Simulation summary

[DFT-r2SCAN] amorphous InGaZnO4 (cooled at 270 K/ps), In atom (bonded to 6 O; 2.66 Å from the defect) at interstitial H (charge -1; as H on metal; nearest metals Zn at 1.6 Å, Zn at 2.0 Å, In at 2.7 Å, Ga at 2.8 Å and Zn at 3.1 Å) (remark: such values missed their lab check, which had only other elements; a learned potential made the glass; usually not the lowest form at this charge; includes a lasting rearrangement of the glass): ¹¹⁵In NQCC (C_Q) = -253 MHz, EFG asymmetry parameter η = 0.19
[DD-RSH-CAM] quartz (SiO2) (#154), point defect Gd_{Si} (remark: a charge may not be stable; this method missed its lab check on levels): emission FWHM at room temperature for electron capture in charge state 0 = 0.92 eV
[optB88-vdW//rev-vdW-DF2] splitting of surface-bound N2O into surface-bound NO and N on the ruthenium (0001) surface already carrying 1.9 ethylcyclopentadienyl ligands per square nanometer, supercell area of 1.59 nm² (remark: the same calculation in rev-vdW-DF2 missed its lab check on clean surfaces' barriers; the clean surface's value is doubtful; the clean surface's cell may differ in width): ΔE_a,app (covered − clean), with gas-phase reference states = -0.28 eV